MgZn2O3 [P3m1], +1.5% biaxial strain in the (10-10) plane | PET-OMat-S (machine-learned potential) | atomic volume 12.5 A^3/atom
diantimony trisulfide, two-dimensional (2D) nanosheet | HSE06@PBE | electron affinity χ 3.89 eV